First-principles data

Calculations on Zr2Be2Al (#127) with r²SCAN yield an electronic density of states at the Fermi level N(EF) of 0.53 per eV per atom. With r2SCAN+rVV10, we obtain for C7H7NO4Se (#19) a cell volume per atom of 10 A^3/atom. Calculations on Y2Pt3GaAl4 (#115) with r²SCAN yield a width of the hyperbolic region of 0.00 eV and an average interband dielectric loss factor ε″ over the 800–2500 nm band of 35. With r2SCAN+rVV10 shifted to the HSE06 gap, we obtain for Ba3CeMgS6 (#167) a long-wavelength refractive index of 2.38, a clamped-ion dielectric permittivity ε(∞) of 5.67, a real part of the complex refractive index at 589 nm of 2.71, a long-wavelength refractive-index anisotropy of 0.135, a birefringence Δn at 589 nm of 0.302 and an optical absorption edge at 1 μm⁻¹ (direct transitions only) of 2.21 eV.